DFT results

Q: What does hybrid DFT (HSE06) give for PmNd2Na3Te6 (No. 12) (remark: 4f levels left out)?
A: The calculated band-gap energy is 1.71 eV.

Q: What does DFT (r2SCAN) give for GaFe3La3 (No. 63)?
A: The magnetization M is 0.00 μB/atom.

Q: What does r2SCAN+U shifted to the HSE06 gap give for Sr2CoTcO6 (P-1)?
A: The calculated blueshift of the absorption onset from the bandgap is 0.09 eV, the direct absorption onset at α = 10 μm⁻¹ is 1.50 eV, the α_dir(589 nm) is 9.8 per μm and the ideal PCE at 0.5 μm absorber thickness (direct transitions only) is 28.8 %.

Task: estimate the r2SCAN shifted to the HSE06 gap result for Mo4Eu2O15 (No. 2).
Answer: principal refractive index at 589 nm (56° from b) 2.01, refractive index (589 nm, 20° from c) 2.05 and n (λ = 589 nm, E at 26° to a) 2.09

Task: estimate the DFT (r2SCAN) result for iron thioaluminate (No. 82).
Answer: θCW -8.0 K

Task: estimate the DFT (r2SCAN) result for Co21V2B6 (No. 225).
Answer: average Bader charge of V 1.19 e, average Bader charge of Co 0.02 e and average Bader charge of B -0.46 e

Task: estimate the DFT (r2SCAN) result for ULiKS3 (No. 63).
Answer: heat of formation -1.74 eV atom⁻¹

Task: estimate the DFT (r2SCAN) result for Ni2Pt (Immm).
Answer: interband part of Im ε(ω) at a photon energy of 0.5 eV 70, interband part of Im ε(ω) at a photon energy of 0.75 eV 43, interband part of Im ε(ω) at a photon energy of 1 eV 37, interband part of Im ε(ω) at a photon energy of 1.25 eV 38, interband part of Im ε(ω) at a photon energy of 1.5 eV 36 and interband part of Im ε(ω) at a photon energy of 2 eV 23

Task: estimate the DFT (r2SCAN) result for Mg2CuO3 (No. 12).
Answer: spacing between the uppermost valence band and the next one of like spin 0.01 eV

Task: estimate the DFT (r2SCAN) result for ScMnCo2C (P4/mmm).
Answer: cell volume per atom 11.7 A^3/atom

Task: estimate the r2SCAN+rVV10 result for Mo6YTe8 (No. 148).
Answer: R(450 nm) 45 %, R(550 nm) 45 %, R(633 nm) 43 % and R(650 nm) 43 %

Task: estimate the r2SCAN+U+rVV10 result for NiOCl (Pmmn).
Answer: saturation magnetization 0.26 T and spin polarization at the Fermi level 100 %

Task: estimate the DFT (r2SCAN) result for Hg2K3Cl2F5 (No. 139).
Answer: ΔE(VB1–VB2) 0.22 eV

Task: estimate the DFT (r2SCAN) result for Ba3SrBiO6 (R-3).
Answer: band gap pressure coefficient -3.5 meV/GPa, calculated bandgap volume deformation potential αV 0.27 eV, calculated volume deformation potential of the minimum direct band gap -0.09 eV and bulk modulus B 77.6 GPa

Task: estimate the DFT (r2SCAN) result for Sc2TaCo2 (Immm).
Answer: largest local spin moment inside an integration sphere 0.42 μB

Task: estimate the DFT (r2SCAN) result for IrMg8Ge2 (No. 12).
Answer: worst-axis resistivity scaling figure of merit ρ0 × λ 62.5 ×10⁻¹⁶ Ω m²